With PET-OMat-S (machine-learned potential), we obtain for LaWN2 (P4/mmm) a lowest Γ-point phonon frequency excluding acoustic modes (imaginary reported as negative) of 141.6 cm⁻¹.
Calculations on Al1 Mo1 Pt1 Ti1 (Pmmm, #47) with EAM (force field) (remark: doubtful: it relaxed to a cell whose proportions differ from the given one's by over 8%) yield a lowest Γ-point phonon frequency excluding acoustic modes (imaginary reported as negative) of 73.24 cm⁻¹.